CsCr2F6 [Imma, #74] by HSE06 => total magnetic moment per atom 0.78 μB per atom
CeIrCuGe2 [P4/nmm, #129] by PBE => total magnetic moment per atom 0.00 μB per atom
CuGe2O5(OH) [Pmn21, #31] by r2SCAN+rVV10 (remark: the magnetic order is undecided) => total magnetic moment per atom 0.20 μB per atom
YPtSn [P4/nmm] by r2SCAN => total magnetic moment per atom 0.00 μB per atom
Pb5S2I6 [C2/m, #12] by PBE => total magnetic moment per atom 0.00 μB per atom
NaNi2P2 [I4/mmm, #139] by PBE => total magnetic moment per atom 0.00 μB per atom
TiMn6Ge6 [Cmm2, #35] by r2SCAN => total magnetic moment per atom 1.20 μB per atom
K4CrSe2Cl3 [P3m1, #156] by r2SCAN+rVV10 (remark: the magnetic order is undecided) => total magnetic moment per atom 0.30 μB per atom
LiSrP [P63/mmc] by HSEsol => total magnetic moment per atom 0.00 μB per atom
BeV2O6 [P-1, #2] by r2SCAN => total magnetic moment per atom 0.00 μB per atom
YNi12 [I4/mmm, #139] by PBE => total magnetic moment per atom 0.43 μB per atom
Na3TaSe4 [I-43m, #217] by r2SCAN => total magnetic moment per atom 0.00 μB per atom
BaMg5Sb4 [Pmmn] by r2SCAN+rVV10 => total magnetic moment per atom 0.00 μB per atom
Zn2Mn3OsO8 [R-3m, #166] by r2SCAN => total magnetic moment per atom 0.79 μB per atom
SrV2O6 [Cmc21, #36] by r2SCAN => total magnetic moment per atom 0.00 μB per atom
TlAsO2 [Cc, #9] by r2SCAN+rVV10 => total magnetic moment per atom 0.00 μB per atom
MgSeO3 [R-3, #148] by vdW-DF3-opt2 => total magnetic moment per atom 0.00 μB per atom
MnFeSn [P4/nmm, #129] by r2SCAN => total magnetic moment per atom 2.24 μB per atom
CeCrOsO6 [P312, #149] by r2SCAN+U => total magnetic moment per atom 0.00 μB per atom
MgPt2Bi2 [I4/mmm, #139] by r2SCAN => total magnetic moment per atom 0.00 μB per atom
Ba3MgRe2O9 [P-3m1] by r2SCAN => total magnetic moment per atom 0.00 μB per atom
double perovskite Ba2InUO6 by r2SCAN+U => total magnetic moment per atom 0.00 μB per atom
SrLaTiO4 [I4mm] by r2SCAN => total magnetic moment per atom 0.00 μB per atom
Os4Pt4In2P [P4/mmm, #123] by r2SCAN => total magnetic moment per atom 0.00 μB per atom